First-principles data

Task: estimate the r²SCAN+U result for GdNiSO7H3 (space group Pnma).
Answer: first-neighbor distance r(H–O) 0.97 Å, first-neighbor distance r(S–O) 1.47 Å, first-neighbor distance r(Ni–O) 2.02 Å and first-neighbor distance r(Gd–O) 2.32 Å

Task: estimate the r²SCAN result for In6Cu6Y (space group Immm).
Answer: distance between nearest copper atoms 2.67 Å, first-neighbor distance r(Cu–In) 2.72 Å and first-neighbor distance r(Y–In) 3.07 Å

Task: estimate the r²SCAN result for Au12MnMg3 (space group P4/mmm).
Answer: distance between nearest gold atoms 2.89 Å, first-neighbor distance r(Mn–Au) 2.89 Å and first-neighbor distance r(Mg–Au) 2.90 Å

Task: estimate the r²SCAN result for TaSBr (space group F-43m).
Answer: first-neighbor distance r(Ta–S) 2.40 Å and first-neighbor distance r(Ta–Br) 2.82 Å

Task: estimate the r²SCAN result for Zn2AgSr2 (space group C2/m).
Answer: distance between nearest zinc atoms 2.55 Å, first-neighbor distance r(Ag–Zn) 2.67 Å, first-neighbor distance r(Sr–Zn) 3.28 Å and first-neighbor distance r(Sr–Ag) 3.33 Å

Q: What does r²SCAN give for IrNiB (space group F-43m)?
A: The first-neighbor distance r(Ir–B) is 2.19 Å and the first-neighbor distance r(Ni–B) is 2.19 Å.

Task: estimate the r²SCAN result for C14 FeBe2 (space group P63/mmc).
Answer: distance between nearest beryllium atoms 2.05 Å and first-neighbor distance r(Fe–Be) 2.43 Å

Task: estimate the r²SCAN+rVV10 result for C14H9BrOS (space group P2_1).
Answer: first-neighbor distance r(C–H) 1.08 Å, first-neighbor distance r(C–O) 1.37 Å, distance between nearest carbon atoms 1.38 Å, first-neighbor distance r(C–S) 1.76 Å and first-neighbor distance r(C–Br) 1.90 Å

Q: What does r²SCAN give for AlCuCaGe2 (space group I-4m2)?
A: The first-neighbor distance r(Al–Ge) is 2.52 Å, the first-neighbor distance r(Cu–Ge) is 2.52 Å and the first-neighbor distance r(Ca–Ge) is 3.19 Å.

Q: What does r²SCAN give for In3Cu7Y2 (space group P2/m)?
A: The distance between nearest copper atoms is 2.48 Å, the first-neighbor distance r(Cu–In) is 2.59 Å and the first-neighbor distance r(Y–Cu) is 2.88 Å.

Task: estimate the r²SCAN result for Pt2RhFe (space group Cmmm).
Answer: first-neighbor distance r(Fe–Rh) 2.71 Å and distance between nearest platinum atoms 2.71 Å

Task: estimate the r²SCAN result for CrCeB4 (space group Pbam).
Answer: distance between nearest boron atoms 1.71 Å, first-neighbor distance r(Cr–B) 2.31 Å and first-neighbor distance r(Ce–B) 2.68 Å

Q: What does r²SCAN+U give for CuV2O6 (space group C2/c)?
A: The first-neighbor distance r(V–O) is 1.65 Å and the first-neighbor distance r(Cu–O) is 1.94 Å.

Q: What does r²SCAN give for Zn3Pt2Ca2 (space group C2/m)?
A: The first-neighbor distance r(Pt–Zn) is 2.57 Å and the first-neighbor distance r(Ca–Pt) is 2.93 Å.

Q: What does r²SCAN give for InIr2Mg4Ge (space group P-6m2)?
A: The first-neighbor distance r(Ir–Ge) is 2.57 Å, the first-neighbor distance r(Ir–In) is 2.57 Å and the first-neighbor distance r(Mg–Ir) is 2.80 Å.

Q: What does r²SCAN give for Al2O3 (space group P-31c)?
A: The first-neighbor distance r(Al–O) is 1.83 Å.